Computed values

Q: What does DFT (LDA) give for Sc3TiN4 (Pm-3m)?
A: The ΔHf is -2.3 eV atom⁻¹.

Q: What does PBE+D3(BJ) give for Sn4S5Se3 (Cm) (-3% uniaxial strain along [010])?
A: The longest Sn–neighbour distance in the first coordination sphere is 2.716 Å and the average strain perpendicular to the loading direction is 0.845 %.